Calculated properties

Compound, Symmetry, Theory, Remark, Enthalpy of mixing ΔH_mix from the I4̄2m end members AgCu₂AsS₄ and AgCu₂AsSe₄ [meV/atom]
Ag2Cu4As2Se3S5, Cm, OFR2, doubtful: it includes the strain energy of another functional's geometry, 5.233